crystal	symmetry	case	method	remark	equilibrium activation energy of diffusion by Ir vacancies, from its most stable site (Ir-rich) [eV]	equilibrium activation energy of diffusion by Si vacancies, from its most stable site (Ir-rich) [eV]	equilibrium activation energy of diffusion by Ir vacancies, from its most stable site (Si-rich) [eV]	equilibrium activation energy of diffusion by Si vacancies, from its most stable site (Si-rich) [eV]
IrSi	Pnma	dissolved Pd, rich limits set by the pure elements or spontaneous vacancies, ignoring other compounds	RPBE on r2SCAN geometries	the same calculation in r2SCAN missed its lab check; this route is in doubt	4.39	3.77	3.07	7.75